First-principles data

The reaction Ru(tmm)(CO)3 → Ru(tmm)(CO)2* + CO (Ru(tmm)(CO)3 = tricarbonyl(trimethylenemethane)ruthenium) on amorphous HfO2 slab terminated by 6.7 F per nm² (1.19 nm² cell) was studied in rev-vdW-DF2//r2SCAN+rVV10 (remark: not checked against measurements; one patch of a glass that a learned potential made; the slab has a lower form), where its reaction energy from the separated reactants to the adsorbed products equals 0.87 eV, its ΔE, separated reactants → separated products equals 1.03 eV and its byproduct desorption energy, E_des equals 0.16 eV.
The reaction O-[C3H9Si]* + HfCl4 → O-HfCl3* + [C3H9Si]Cl at a full inhibitor layer of (dimethylamino)trimethylsilane (bound by SiMe3(NMe2) + H* → SiC3H9* + C2H7N; 2.8 per nm²) on native cobalt oxide, modelled as wurtzite CoO(0001) with 5.7 bridging OH/nm² (1.40 nm² cell) was studied in r2SCAN+rVV10 (remark: not checked against measurements; other bonds change too), where its ΔE, separated reactants → separated products equals -1.19 eV.
The reaction Ru(cymene)(chd·H)* + H2 → Ru(chd·H)(H2)* + cymene (with further changes of bonds) on amorphous SiO2 with 4.1 OH per nm², functionalized through O-H* + Ru(cymene)(chd) → O-Ru(cymene)(chd·H)*, chd = cyclohexadiene (1.45 nm² cell) was studied in ωB97M-V//r2SCAN+rVV10 (remark: not checked against measurements; one patch of a glass that a learned potential made; other bonds change too; the precursor's own reaction is doubtful; the slab has a lower form), where its reaction energy from the separated reactants to the adsorbed products equals 0.85 eV, its ΔE, separated reactants → separated products equals 1.92 eV and its byproduct desorption energy, E_des equals 1.07 eV.
Within r2SCAN+rVV10, the reaction Ru(PhEt)(Et-chd·H)* + H2 → RuH(PhEt)* + Et-chd·H2 on β-Si3N4(0001) with 6.0 OH and 6.0 NH per nm², carrying the product of O-H* + Ru(PhEt)(Et-chd) → O-Ru(PhEt)(Et-chd·H)* (1.50 nm² cell) (remark: not checked against measurements; the slab has a lower form) is found to have a reaction energy from the separated reactants to the adsorbed products of 0.65 eV, a ΔE, separated reactants → separated products of 0.70 eV and a byproduct desorption energy, E_des of 0.05 eV.
The reaction O-H* + Ru(PhEt)(Et-chd) → O-Ru(PhEt)(Et-chd·H)* (Ru(PhEt)(Et-chd) = (1-ethyl-1,4-cyclohexadiene)(ethylbenzene)ruthenium) on amorphous InGaZnO4 with 6.9 OH/nm² (1.16 nm² cell) was studied in r2SCAN+rVV10 (remark: not checked against measurements; one patch of a glass that a learned potential made; the slab has a lower form), where its reaction energy from the separated reactants to the adsorbed products equals -1.10 eV.
Within optB88-vdW//r2SCAN+rVV10, the reaction Ru(tmm)(CO)3 → Ru(tmm)(CO)2* + CO* (Ru(tmm)(CO)3 = tricarbonyl(trimethylenemethane)ruthenium) at a full inhibitor layer of aniline (bound by aniline → C6H6N* + ½ H2; 3.9 per nm²) on Cu(100) (clean surface) (1.01 nm² cell) (remark: not checked against measurements; a surface atom is drawn up, over an unknown barrier) is found to have a reaction energy from the separated reactants to the adsorbed products of 1.55 eV.
Within optB88-vdW//r2SCAN+rVV10, the reaction O-H* + MoCl5 → O-MoCl4* + HCl at a full inhibitor layer of 1,2-ethanedithiol (bound by ethanedithiol + OH* → C2H5S2* + H2O; 2.7 per nm²) on amorphous Al2O3 with 7.2 OH per nm² (1.11 nm² cell) (remark: not checked against measurements; one patch of a glass that a learned potential made; the slab has a lower form) is found to have a reaction energy from the separated reactants to the adsorbed products of 0.02 eV.
Within HSE06-D3(BJ)//r2SCAN+rVV10 with a ωB97M-V cluster correction, the reaction Si-H* + MoOCl4 → Si-Cl* + MoHOCl3 on H-passivated Si(110) with a single H bonded to every outermost Si atom (1.25 nm² cell) (remark: not checked against measurements) is found to have a ΔE, separated reactants → separated products of -0.54 eV.
Within optB88-vdW//r2SCAN+rVV10, the reaction [C4H10O3Si]H* + HfCp(NMe2)3 → [C4H10O3Si]Hf(C5H5)(NMe2)2* + HNMe2 (HfCp(NMe2)3 = (cyclopentadienyl)tris(dimethylamido)hafnium) at a full inhibitor layer of butyltrihydroxysilane (bound by Si(nBu)(OH)3 → SiC4H11O3* + ½ H2; 5.4 per nm²), less one molecule per cell, on W(110) (clean surface) (1.48 nm² cell) (remark: not checked against measurements; a product has no bond to the surface, and might desorb; the reference layer relaxed to a lower form) is found to have a reaction energy from the separated reactants to the adsorbed products of -0.07 eV.
The reaction NiCp2 → Ni(C5H5)* + C5H5* (NiCp2 = bis(cyclopentadienyl)nickel) at a full inhibitor layer of (dimethylamino)trimethylsilane (bound by SiMe3(NMe2) → SiC5H14N* + ½ H2; 1.9 per nm²) on Ru(0001) (clean surface) (1.57 nm² cell) was studied in r2SCAN+rVV10 (remark: not checked against measurements; the inhibitors move aside, over an unknown barrier), where its reaction energy from the separated reactants to the adsorbed products equals -2.23 eV.
The reaction [C5HF6O2]* + MoO2Cl2 → Cl* + [C5HF6O2]MoO2Cl* at a full inhibitor layer of hexafluoroacetylacetone (enol) (bound by Hhfac → C5HO2F6* + ½ H2; 2.8 per nm²), less one molecule per cell, on clean TiN(100) surface (1.78 nm² cell) was studied in r2SCAN+rVV10 (remark: not checked against measurements; in the adsorbed product the ligand only bridges to the surface; its electronic state is in doubt; other bonds change too), where its reaction energy from the separated reactants to the adsorbed products equals -4.30 eV.
The reaction MoCl5 → MoCl4* + Cl* at a full inhibitor layer of iodoethane (bound by EtI → C2H5* + I*; 2.6 per nm²), less one molecule per cell, on bare Mo(110) (1.54 nm² cell) was studied in rev-vdW-DF2//r2SCAN+rVV10 (remark: not checked against measurements; its electronic state is in doubt; the inhibitors move aside, over an unknown barrier), where its reaction energy from the separated reactants to the adsorbed products equals -5.52 eV.
The reaction Ge-H* + MoF6 → Ge-F* + MoHF5 on Si0.5Ge0.5(100)-(2×1):H (1 H per dimer atom) (1.22 nm² cell) was studied in rev-vdW-DF2//r2SCAN+rVV10 (remark: not checked against measurements; one random arrangement of the alloy), where its reaction energy from the separated reactants to the adsorbed products equals 0.27 eV, its ΔE, separated reactants → separated products equals 0.91 eV and its byproduct desorption energy, E_des equals 0.64 eV.
Within rev-vdW-DF2//r2SCAN+rVV10, the reaction Hf(OiPr)4 → Hf(OiPr)3* + OiPr* (Hf(OiPr)4 = tetraisopropoxohafnium) on Pt(111) (clean surface) (1.67 nm² cell) (remark: not checked against measurements; its electronic state is in doubt) is found to have a reaction energy from the separated reactants to the adsorbed products of -1.60 eV.
Within RPBE//r2SCAN+rVV10, the reaction MoF5* + H2 → MoHF4* + HF on disordered RuO2 layer on Ru(0001), with 3.8 OH per nm² (a model of ruthenium's native oxide), carrying the product of O-H* + MoF6 → O-MoF5* + HF (1.57 nm² cell) (remark: not checked against measurements; its electronic state is in doubt; one patch of a glass that a learned potential made; the precursor's own reaction is doubtful; the product isn't quite the equation's) is found to have a reaction energy from the separated reactants to the adsorbed products of 0.93 eV and a ΔE, separated reactants → separated products of 0.92 eV.
Within ωB97M-V//r2SCAN+rVV10, the reaction Ru(tmm)(CO)3 → Ru(tmm)(CO)2* + CO (Ru(tmm)(CO)3 = tricarbonyl(trimethylenemethane)ruthenium) at a full inhibitor layer of ethanol (bound by EtOH + OH* → C2H5O* + H2O; 4.5 per nm²), less one molecule per cell, on m-ZrO2(-111) hydroxylated with 4.5 bridging OH nm⁻² (1.33 nm² cell) (remark: not checked against measurements; a spectator ligand has slipped on or left its metal) is found to have a ΔE, separated reactants → separated products of 1.40 eV.
Within optB88-vdW//r2SCAN+rVV10, the reaction MoCl5 → MoCl4* + Cl* at a full inhibitor layer of (dimethylamino)trimethylsilane (bound by SiMe3(NMe2) → SiC5H14N* + ½ H2; 1.9 per nm²) on Ir(111) (clean surface) (1.59 nm² cell) (remark: not checked against measurements; the inhibitors move aside, over an unknown barrier) is found to have a reaction energy from the separated reactants to the adsorbed products of -2.17 eV.
Within optB88-vdW//r2SCAN+rVV10, the reaction Ru(PhEt)(Et-chd) → C16H21Ru* + H* (by C-H scission, with further changes of bonds; Ru(PhEt)(Et-chd) = (1-ethyl-1,4-cyclohexadiene)(ethylbenzene)ruthenium) on bare C54-TiSi2(001) (1.57 nm² cell) (remark: not checked against measurements; other bonds change too; the slab has a lower form) is found to have a reaction energy from the separated reactants to the adsorbed products of -2.91 eV.
Within r2SCAN+rVV10, the reaction C5H14NSi* → CH3* + C4H11NSi* at a full inhibitor layer of (dimethylamino)trimethylsilane (bound by SiMe3(NMe2) → SiC5H14N* + H*; 2.7 per nm²) on bare Si-Co-Si-terminated CoSi2(111) surface (1.10 nm² cell) (remark: this method missed its lab check on layers' densities and losses; the products may lie far above their lowest places) is found to have a reaction energy before product desorption of 0.21 eV.
The reaction Ru(tmm)(CO)3 → C7H5O3Ru* + H* (by C-H scission; Ru(tmm)(CO)3 = tricarbonyl(trimethylenemethane)ruthenium) at a full inhibitor layer of trimethoxy(propyl)silane (bound by Si(nPr)(OMe)3 → SiC6H15O3* + ½ H2; 1.4 per nm²) on bare Co(0001) (1.47 nm² cell) was studied in r2SCAN+rVV10 (remark: not checked against measurements; the inhibitors move aside, over an unknown barrier), where its reaction energy from the separated reactants to the adsorbed products equals -2.21 eV.